DFT results

Compound	Symmetry	System	Method	Remark	Result
orthorhombic La$_{3}$NdTe$_{4}$Cl$_{4}$	Pmm2, no. 25	-	HSE06 hybrid DFT	doubtful: it includes the strain energy of another functional's geometry	total energy with respect to the I4mm-ordered phase -0.455 meV/atom
SrAg2GeS3Se	P21	-	B1WC	-	calculated energy gap 1.28 eV
rhombohedral CaLa$_{2}$RhO$_{6}$	R$\bar{3}$, no. 148	-1.5% biaxial strain in the (0001) plane	OFR2	doubtful: the average over energy may be far from the value at the Fermi level itself, and can even change the other way	electronic DOS in a window of about ±0.2 eV centered on the Fermi energy 0.521 states/eV per atom
rhombohedral Hf$_{2}$PtS$_{6}$	R$\bar{3}$, no. 148	at 2 GPa	HSE06+D3(BJ)	doubtful	refractive index at a wavelength of 589 nm 3.824; Im(ñ) at 589 nm 0.013